Computed values

[r2SCAN] tungsten at the commensurate interface between Cu(111) and the Ta-terminated (0001) surface of trigonal Ta₂N, most stable site, one solute atom per 0.72 nm², matched at 13:9 surface cells, rotated by 13.9°, Ta2N strained by -1.2% and -1.2% (remark: an idealized interface, with no sites tried inside the Ta2N): shortest W-Cu distance from the solute = 2.48 Å, shortest W-Ta distance from the solute = 2.66 Å, Bader charge of the W solute = -0.03 e, Voronoi volume of the W solute = 13.3 Å³